r²SCAN+rVV10 with HSE06 band edges gives a Va_Se center in monoclinic indium monoselenide (at the allowed chemical potentials that minimize its formation energy) a formation energy with Fermi level at valence band top (charge +2) of 0.09 eV, a formation energy with Fermi level at valence band top (charge +1) of 0.77 eV and a formation energy with Fermi level at valence band top (charge 0) of 1.18 eV.

DFT-r2SCAN predicts that the (1 1 0) surface plane of Li2Cu2TeO6 (C2/m) (top layer O, then Cu, from the bulk band edges) has an ionization energy of 6.08 eV.

DFT-r2SCAN gives a randomly mixed alloy of Mg0.75Zn0.25SiN2 (Pna2_1) a mean nearest neighbour distances (Mg–N) of 2.08 Å and a mean nearest neighbour distances (Zn–N) of 2.06 Å.

DFT-r2SCAN predicts that the (0 1 0) surface plane of Ag3HfF7 (Cm) (top layer AgF, then F) has a surface energy of 0.36 J/m2.

DFT-r2SCAN predicts that the (02-21) surface of WMo3 (R-3m) (ending in WMo3 over WMo3) has an outer atoms move out from slab middle (Mo) of -0.09 Å and an outer atoms move out from slab middle (W) of -0.10 Å.

r²SCAN with HSE06 band edges predicts that interstitial Mg in Mg2VN3 (Cmc21) (remark: further charges may be stable) has a transition level above valence band (+2/+1) of 2.10 eV and a transition level below conduction band (+2/+1) of 0.96 eV.

DFT-r2SCAN gives the (0 0 1) surface plane of MgIn2Sn (P4mm) (top layer In, then Sn) a work function of 3.80 eV.

DFT-r2SCAN gives the (10-13) surface of BiPtTeO6 (P-31c) (ending in O over PtO2 and O) a work function of 5.81 eV.

DFT-r2SCAN predicts that a dilute As solute in beta-ZrSi (Cmcm) (remark: it replaces Si; with a chemical potential of -1.24 eV for the replaced atom) has a heat of solution from its element of -0.91 eV.

r²SCAN+rVV10 with HSE06 band edges gives a Cl_S center in GeS2 (germanium disulfide) (P4_2/nmc) a zero phonon line (hole capture at charge 0) of 1.33 eV, a relaxation energy (hole capture at charge 0) of 0.83 eV, a mean phonon energy (hole capture at charge 0) of 24 meV, a lower bound on the Huang Rhys factor (hole capture at charge 0) of 33.9, a classical barrier to nonradiative capture (hole capture at charge 0) of 0.08 eV and an emission peak if radiative (hole capture at charge 0) of 0.51 eV.

DFT-HSE06 predicts that a Li_i center in S2I2O11 (iodyl disulfate) (P2_1/c) (remark: further charges may be stable) has a transition level above valence band (+1/0) of 3.41 eV and a transition level below conduction band (+1/0) of 0.93 eV.

DFT-r2SCAN predicts that the (0 1 0) surface plane of YPO4 (yttrium phosphate) (P2_1/c) (top layer half a plane of O, then O) has a filled surface states above valence top of 0.23 eV and a tensile surface stress averaged over directions of 2.3 N/m.